Simulation summary

- BiSn4PTe4 (No. 62), (001) face: r2SCAN (remark: perhaps lowered by a distortion) surface energy per unit area 0.15 J/m2
- monoclinic BaBiO3 (No. 12), (011) face: r2SCAN surface energy per unit area 0.65 J/m2
- Al2MoN4 (I-42d), (101) surface: r2SCAN surface energy per unit area 1.71 J/m2
- Sr3CaB8O16 (No. 3), (10-1) face: r2SCAN surface energy per unit area 0.63 J/m2
- Fe8Sn (No. 148), (21-31) face: r2SCAN surface energy per unit area 2.15 J/m2
- Pt3Al4Si4 (Ibam), (170) surface: r2SCAN surface energy per unit area 1.14 J/m2
- TiW3 (No. 166), (10-10) face: r2SCAN surface energy per unit area 3.35 J/m2
- Mg2Ge5N8 (P21/m), (110) surface: r2SCAN surface energy per unit area 1.65 J/m2
- Li8Cu3HgGe4 (No. 215), (111) face, different surface termination: r²SCAN+rVV10 surface energy per unit area 0.96 J/m2
- CsNdCuTe3 (R3m), (01-18) surface: r²SCAN+rVV10 surface energy per unit area 0.36 J/m2
- NaLa2BiSeS (R3m), (01-15) surface: r²SCAN+rVV10 (remark: may be polar) surface energy per unit area 0.54 J/m2
- Na3PSe4 (No. 114), (001) face: r²SCAN+rVV10 surface energy per unit area 0.39 J/m2
- Ti4SnC3 (No. 194), (10-10) face: PBEsol surface energy per unit area 2.13 J/m2
- C40 VSi2 (P6422), (21-31) surface: PBEsol surface energy per unit area 2.43 J/m2
- NaGe2Br5 (No. 5), (11-1) face: r²SCAN+rVV10 surface energy per unit area 0.16 J/m2
- Mn4B6O13 (No. 217), (110) face: r²SCAN+U surface energy per unit area 1.21 J/m2
- BaPd2O3 (No. 65), (001) face: r2SCAN surface energy per unit area 0.44 J/m2
- SrPd2Al2 (No. 139), (103) face: PBEsol surface energy per unit area 0.95 J/m2
- Si4C3 (No. 199), (111) face: r2SCAN (remark: may be polar) surface energy per unit area 2.31 J/m2
- In3AsP2 (Imm2), (010) surface: r2SCAN surface energy per unit area 0.65 J/m2
- NaPtAlO4 (No. 74), (001) face: r2SCAN surface energy per unit area 1.32 J/m2
- Ba2HfTaO6 (No. 225), (110) face: r²SCAN+rVV10 surface energy per unit area 1.70 J/m2
- Re2BeB2 (No. 127), (301) face: r2SCAN surface energy per unit area 2.91 J/m2
- MgZrRhGa (No. 216), (210) face: r2SCAN surface energy per unit area 1.52 J/m2
- 6H-SiC, (10-10) face: r2SCAN surface energy per unit area 3.59 J/m2; vs experiment: SiC (phase not stated): mean surface energy = 2.8 J/m² (ceramic)
- BiNb3SbTe5 (Fmm2), (110) surface: r²SCAN+rVV10 surface energy per unit area 1.21 J/m2
- MnCu3 (No. 221), (211) face: r2SCAN surface energy per unit area 1.65 J/m2
- Ti4TaN5 (No. 87), (001) face: r2SCAN surface energy per unit area 1.46 J/m2
- Zr2Te3 (No. 148), (2-1-16) face: r²SCAN+rVV10 surface energy per unit area 0.72 J/m2
- Cs4RbSiBiAs2 (P21/m), (10-1) surface: r2SCAN surface energy per unit area 0.15 J/m2
- BaIr2Si2 (No. 14), (110) face: r2SCAN surface energy per unit area 1.10 J/m2
- (SF3)(BF4) (No. 11), (101) face: r²SCAN+rVV10 surface energy per unit area 0.16 J/m2